Compound	Space group	Case	Functional	Remark	Isotropic component of the germanium-73 hyperfine tensor [MHz]	Anisotropic ⁷³Ge hyperfine coupling constant b (A∥ = a + 2b) [MHz]
α-germanium	-	pair made of a fluorine interstitial defect and the vacancy, at the measured lattice, charge 0, spin 1/2, about Cs symmetry, nucleus: Ge with 4 Ge at 2.45 Å, 4.0 Å from the atom with the most spin	PBEsol on HSE06 geometries	sensitive to the k-mesh; rough, as it's sensitive to the k-mesh; the isotropic part lacks core polarization	-18.8	-2.09
rutile GeO2	P42/mnm	Sb on Ge's site next to a vacancy of Ge, charge -2, spin 1/2, about C1 symmetry, nucleus: Ge with 6 O at 1.85 to 1.91 Å, 1.91 Å from the atom with the most spin	r2SCAN on HSE06 geometries	the isotropic part lacks core polarization	11.6	-0.25